Computed values

Task: estimate the r²SCAN+D3(BJ) result for Na6H2Cl3F [Cm, No. 8] (remark: doubtful: it includes the strain energy of another functional's geometry).
Answer: enthalpy of mixing ΔH_mix from the P-3m1 end members Na3HF2 and Na3HCl2 33.58 meV atom⁻¹